## FeGeK2O9Si2 (P-1, No. 2)
r2SCAN+U results
bulk modulus: 84 GPa

## Cs2W2O7 (P21212)
r2SCAN+U+rVV10 results
formation energy: -2.32 eV per atom